PBEsol gives Ni5Mn (P-62m) a lowest ω_opt(Γ) (< 0 if imaginary) of 153.0 1/cm.
SevenNet-l3i5 (machine-learned potential) gives Co10MoNb (R-3) a lowest ω_opt(Γ) (< 0 if imaginary) of 63.67 1/cm.
MACE-MPA-0 (machine-learned potential) predicts that Lu3Y2LaO9 (Cm) has a lowest ω_opt(Γ) (< 0 if imaginary) of 56.22 1/cm.
HSE06 predicts that a free-standing 2D crystal of MoWS3Se (uniaxial strain of +2% in the sheet plane, transverse to the shortest primitive vector, no Poisson relaxation) has a lowest ω_opt(Γ) (< 0 if imaginary) of 126.6 1/cm.
rVV10 predicts that C6H3F3 (C2/c) (P = 4.5 GPa) has a lowest ω_opt(Γ) (< 0 if imaginary) of 52.73 1/cm.
LDA gives CClN (I4mm) a lowest ω_opt(Γ) (< 0 if imaginary) of 141.5 1/cm.
SevenNet-0 (machine-learned potential) gives In4AgNi2 (R-3m) a lowest ω_opt(Γ) (< 0 if imaginary) of 52.78 1/cm.
EAM (force field) predicts that AlW6Mo (R-3m) has a lowest ω_opt(Γ) (< 0 if imaginary) of 106.8 1/cm.
PET-OMat-S (machine-learned potential) predicts that PtNb2Si2 (Immm) has a lowest ω_opt(Γ) (< 0 if imaginary) of 88.30 1/cm.
PBEsol predicts that Ni2LaS4 (I41/a) has a lowest ω_opt(Γ) (< 0 if imaginary) of 48.57 1/cm.
MACE-MPA-0+D3(BJ) (machine-learned potential) predicts that ZrLaNO2 (Imma) has a lowest ω_opt(Γ) (< 0 if imaginary) of -43.35 1/cm.
HSE06 gives BiNiAu6 (P4/mmm) a lowest ω_opt(Γ) (< 0 if imaginary) of 24.10 1/cm.
PBEsol predicts that Cu5Hg (Amm2) has a lowest ω_opt(Γ) (< 0 if imaginary) of 60.46 1/cm.
PBEsol predicts that Bi2HgHf6 (P-62m) has a lowest ω_opt(Γ) (< 0 if imaginary) of 63.79 1/cm.
SevenNet-l3i5 (machine-learned potential) predicts that Al2In3As4Sb (R3m) has a lowest ω_opt(Γ) (< 0 if imaginary) of 31.40 1/cm.
PBEsol gives AlIrLu (P-62m) (under biaxial strain of -3.6% in the (0001) plane, other dimensions fixed) a lowest ω_opt(Γ) (< 0 if imaginary) of 86.98 1/cm.